Calculations on PtNi5 (P-62m, no. 189) with PBEsol yield a formation energy from the elements of -0.01 eV atom⁻¹.
Calculations on C4H4Cl2 (P-1, no. 2) with HSE06+D3 yield a longest H–neighbour distance in the first coordination sphere of 1.085 angstrom.